Simulation summary

## hexagonal Y10Si3Sb3 (P-62m)
r2SCAN results
elastic constant (C11): 152 GPa
elastic constant (C12): 51.8 GPa
elastic constant (C13): 35.7 GPa
elastic constant (C33): 115 GPa
elastic constant (C44): 47.2 GPa